DFT results

HSE06 on r2SCAN+rVV10 geometries run on a free-standing (001) film of 6 cation layers cut from polar orthorhombic (Pca21) Hf0.5Zr0.5O2, polar axis c, Hf and Zr in alternate planes, with 2 × (OH⁻ added on the positive face and H⁺ added on the negative face) per 26 Å² cell, faces named by its polarization as cut (remark: not checked against measurements) finished: polymorph energy of the bulk from which the slab was cut, measured from the monoclinic (P21/c) bulk = 67.1 meV per cation
PBEsol + Boltzmann transport with a constant mean free path run on InPtY (P-62m, hexagonal), geometry optimized at the r²SCAN level (remark: the same calculation in r2SCAN missed its lab check; so anisotropic that a polycrystal's value can lie far from the mean) finished: 295 K ordinary Hall coeff. (low field, B along a, − for electrons, + for holes) = 2.42 ×10⁻¹⁰ m³/C, weak-field ordinary Hall constant at 295 K for a c-axis field (positive if hole-like) = 11.0 ×10⁻¹⁰ m³/C, ordinary RH at 295 K (low-field limit, directional average, negative if electron-like) = 5.27 ×10⁻¹⁰ m³/C
harmonic transition-state theory on rev-vdW-DF2 run on reaction Cu(hfac)(vtms)* → Cu(vtms)* + hfac* on Al-terminated θ-CuAl2(001) precovered with 5.5 CH3 per nm², 1.83 nm² cell, hfac: hexafluoroacetylacetonate, vtms: vinyltrimethylsilane, SiC5H12 (remark: this method missed its lab check on clean surfaces' barriers; the surface itself rearranges; the layer rearranges into a higher form than its reference, and a lower one may exist; it may split as it lands; may be too fast, as any rise to the separated fragments isn't counted) finished: log₁₀ of the forward rate constant kf (s⁻¹) at 200 °C = 11.0, log₁₀ of the forward rate constant kf (s⁻¹) at 300 °C = 11.4, log₁₀ of the forward rate constant kf (s⁻¹) at 400 °C = 11.6
rev-vdW-DF2 run on the reaction Ti(CH3NCH2)(N(CH3)2)2(Cp)* → Ti(N(CH3)2)2(Cp)* + CH3NCH2* on Al-terminated Al3Ti(110) (remark: this method puts whole depositions too far uphill) finished: energy change of the surface reaction, each species adsorbed on its own = -1.08 eV
HSE06 (relaxed in HSE06) run on one F atom replacing one O atom in amorphous In-Zn oxide (In:Zn atomic ratio 5:1), O site, originally CN = 3 with r(O–In) = 2.09, 2.10, 2.16 Å, EC − EF = 0, w.r.t. ½F2 and ½O2 (remark: a learned potential made the glass; not checked against measurements; one site in one model; may include the glass's own relaxation) finished: formation energy at charge +1 = -1.28 eV
B3LYP-D4/C-PCM run on TS1 (aqueous B–N cleavage by HF2⁻, B(OH)2-NHSiH3 cluster model of SiBN), 3 further explicit waters, etchant at 1 mol/L, associative path; at this point: B-F forms and H transfer finished: B–N distance to the leaving group = 1.451 angstrom, imaginary frequency (absolute value) = 244 cm^-1, length of the forming B–F bond = 1.986 angstrom, angle between the forming bond and the leaving-group bond = 102 °
r2SCAN+rVV10 run on wz-Al0.75Sc0.25N with a cation-site Ga concentration of 8.33%, (0001) film, +1% biaxial strain, one Al32Sc12Ga4N48 SQS finished: mean Z*⊥(Al), perpendicular to c = 2.62 e, mean Born effective charge of aluminum parallel to the c axis = 2.75 e, mean Z*⊥(Ga), perpendicular to c = 2.66 e, mean Born effective charge of gallium parallel to the c axis = 2.78 e, mean Z*⊥(Sc), perpendicular to c = 2.98 e, mean Born effective charge of scandium parallel to the c axis = 3.29 e
rev-vdW-DF2 run on the transition state for diffusion of F into the Al/Ni-terminated NiAl(110) surface, 1.4 F atoms/nm², between its most stable site up to 2.15 Å deep and that 2.15 to 4.3 Å deep finished: maximum displacement of the host atoms = 0.51 angstrom, host-lattice distortion energy E_dist = 1.72 eV